First-principles data

formula, symmetry, case, theory, remark, mean electron effective mass [m_e]
ordered Hg₀.₂Zn₀.₈S₀.₂Te₀.₈, "R3m, rhombohedral", -, r2SCAN+rVV10, doubtful: the gap is so narrow that the bands may be inverted, 0.07
Ca₂ScTaO₆, "Fm3̄m, cubic", -, LDA (VWN), -, 0.53
InGa₅NP₄As, "R3, rhombohedral", -, DFT-r2SCAN, -, 0.09
CdGePAs, Cc, -, DFT-PBEsol, doubtful: the gap is so narrow that the bands may be inverted, 0.03
Pb3SSe2, P21/m, -, WC, doubtful: the gap is so narrow that the bands may be inverted, 0.11
Ga₃NPAs, "Imm2, orthorhombic", -, MGGAC, -, 0.12
Cs₂SnBr₄I₂, "I4/mmm, tetragonal", -, DFT-HSE06, -, 0.40
La₂H₄BrCl, "P2/m, monoclinic", -, r2SCAN+D3(BJ), doubtful: two programs disagree under rev-vdW-DF2, 2.34
hexagonal strontium nickelate, "P6₃/mmc, hexagonal", -, TM, -, 1.28
KGeVCl₆, "P312, trigonal", -, TASK, doubtful: the gap is so narrow that the bands may be inverted, 3.93
CsCuSe, "Cmcm, orthorhombic", -, DFT-HSE06, -, 0.39
PbZnTe2, P3m1, "sheet, 2 layers", r2SCAN+D3(BJ), -, 0.11